Relaxed structures from a DFT study of a free-standing 1.3 nm thick (110) film of Al3Sc (Pm-3m); 9 atomic layers, both faces Al-terminated, with 4.2 Cl atoms/nm² adsorbed in an ordered layer on the top face

They can include metastable forms, forms that only their symmetry keeps from distorting, and reference structures, such as a clean host or a free molecule. Many lattices were held, and may come from another functional.

A film (14 Al, 1 Cl and 4 Sc atoms), relaxed in PBEsol:
19
Lattice="4.0866 0 0 0 5.7793 0 0 0 26.6" pbc="T T F"
Al 2.051 1.409 7.563
Al 2.052 4.382 7.564
Al 0.007 0.004 8.737
Sc 0.005 2.892 8.973
Al 2.046 1.425 10.363
Al 2.046 4.349 10.361
Al 4.085 2.883 11.8
Sc 4.085 5.769 11.823
Al 2.037 1.423 13.265
Al 2.038 4.331 13.268
Sc 4.077 2.865 14.657
Al 4.076 5.777 14.731
Al 2.03 4.342 16.147
Al 2.03 1.451 16.193
Al 4.072 2.964 17.605
Sc 4.07 0.038 17.672
Al 2.029 4.235 18.922
Al 2.025 1.595 19.109
Cl 4.083 0.935 20.415

A film (14 Al, 1 Cl and 4 Sc atoms), relaxed in PBEsol:
19
Lattice="4.0866 0 0 0 5.7793 0 0 0 26.6" pbc="T T F"
Al 2.041 1.419 7.554
Al 2.041 4.394 7.553
Al 4.084 0.017 8.73
Sc 4.083 2.908 8.966
Al 2.04 1.45 10.358
Al 2.04 4.375 10.353
Sc 4.082 0.026 11.821
Al 4.082 2.918 11.797
Al 2.037 1.472 13.266
Al 2.036 4.38 13.268
Al 4.078 0.059 14.734
Sc 4.078 2.927 14.66
Al 2.033 1.523 16.195
Al 2.034 4.413 16.155
Al 4.078 3.046 17.615
Sc 4.074 0.118 17.678
Al 2.037 4.32 18.931
Al 2.029 1.68 19.117
Cl 0.02 1.029 20.428

A film (14 Al, 1 Cl and 4 Sc atoms), relaxed in PBEsol:
19
Lattice="4.0866 0 0 0 5.7793 0 0 0 26.6" pbc="T T F"
Al 1.933 1.412 7.545
Al 1.933 4.377 7.545
Al 3.976 0.005 8.708
Sc 3.976 2.895 8.954
Al 1.933 1.435 10.346
Al 1.933 4.355 10.346
Sc 3.976 0.005 11.786
Al 3.976 2.895 11.8
Al 1.933 1.439 13.257
Al 1.933 4.351 13.257
Al 3.976 0.005 14.691
Sc 3.976 2.895 14.722
Al 1.933 1.457 16.141
Al 1.933 4.333 16.141
Sc 3.976 0.005 17.542
Al 3.976 2.895 17.742
Al 1.933 1.43 19.005
Al 1.933 4.359 19.005
Cl 1.933 2.895 20.867

A film (14 Al, 1 Cl and 4 Sc atoms), relaxed in r2SCAN:
19
Lattice="4.0866 0 0 0 5.7793 0 0 0 26.6" pbc="T T F"
Al 1.933 1.395 7.528
Al 1.933 4.395 7.528
Al 3.976 0.005 8.698
Sc 3.976 2.895 8.935
Al 1.933 1.434 10.336
Al 1.933 4.355 10.336
Sc 3.976 0.005 11.783
Al 3.976 2.895 11.793
Al 1.933 1.439 13.255
Al 1.933 4.351 13.255
Al 3.976 0.005 14.69
Sc 3.976 2.895 14.728
Al 1.933 1.452 16.145
Al 1.933 4.337 16.145
Sc 3.976 0.005 17.558
Al 3.976 2.895 17.748
Al 1.933 1.444 19.023
Al 1.933 4.346 19.023
Cl 1.933 2.895 20.892
